DFT results

We ran DFT (PBEsol) on ThGeC6 [P63mc] and found that its ρ_calc is 3.28 g/cm3 and its formation energy ΔEcp relative to the most competing phases is 1097 meV/atom.
We ran r²SCAN+rVV10 on Cs4OCl2 [Cmmm] and found that its ρ_calc is 3.34 g/cm3, its formation energy ΔEcp relative to the most competing phases is 59 meV/atom and its cohesive energy is 3.03 eV/atom.
When MnTe [Pm-3m] is calculated with DFT (r2SCAN), the ρ_calc is 6.62 g/cm3, the formation energy ΔEcp relative to the most competing phases is 599 meV/atom, the cohesive energy is 2.76 eV/atom and the DOS(EF) is 0.42 per eV per atom. Experiment gives MnTe (P63/mmc) a cohesive energy of 585 kJ/mol (heats of formation). Experiment gives MnTe (hexagonal, P63/mmc) a density of 6 g/cm³ (298 K).
We ran DFT (r2SCAN) on monoclinic sodium azide and found that its ρ_calc is 1.93 g/cm3, its formation energy ΔEcp relative to the most competing phases is -20 meV/atom and its cohesive energy is 3.99 eV/atom. Measurements on NaN3 (hexagonal, R-3m) find a density of 1.846 g/cm³ (293 K).
When U2V2C3 [C2/m] is calculated with DFT (r2SCAN), the ρ_calc is 11.45 g/cm3, the formation energy ΔEcp relative to the most competing phases is 39 meV/atom, the cohesive energy is 6.60 eV/atom and the DOS(EF) is 0.84 per eV per atom.
When Fe2Pd [Immm] is calculated with DFT (r2SCAN), the ρ_calc is 9.12 g/cm3, the formation energy ΔEcp relative to the most competing phases is 41 meV/atom, the cohesive energy is 4.52 eV/atom and the DOS(EF) is 0.65 per eV per atom.
We ran DFT (r2SCAN) on Li6NbTe4I3 [R3] and found that its ρ_calc is 3.73 g/cm3 and its cohesive energy is 3.08 eV/atom.
We ran DFT (r2SCAN) on Sc4HfN5 [Immm] and found that its ρ_calc is 6.25 g/cm3, its formation energy ΔEcp relative to the most competing phases is 6 meV/atom, its cohesive energy is 6.83 eV/atom and its DOS(EF) is 0.13 per eV per atom.
We ran r²SCAN+U on delafossite cuprous ferrite and found that its ρ_calc is 5.50 g/cm3 and its formation energy ΔEcp relative to the most competing phases is 12 meV/atom. Experiment gives CuFeO2 (R-3m) a density of 5.41 g/cm³ (delafossite, natural mineral).
We ran r²SCAN+rVV10 on ZnGeSe3 [I-42d] and found that its ρ_calc is 5.13 g/cm3, its formation energy ΔEcp relative to the most competing phases is 20 meV/atom and its cohesive energy is 3.26 eV/atom.
We ran DFT (r2SCAN) on LiO2 [R-3m] and found that its ρ_calc is 2.40 g/cm3, its formation energy ΔEcp relative to the most competing phases is 41 meV/atom, its cohesive energy is 3.41 eV/atom and its DOS(EF) is 0.27 per eV per atom.
When ZnGa2SnN4 [I-4] is calculated with DFT (r2SCAN), the ρ_calc is 6.37 g/cm3, the formation energy ΔEcp relative to the most competing phases is 14 meV/atom and the cohesive energy is 4.05 eV/atom.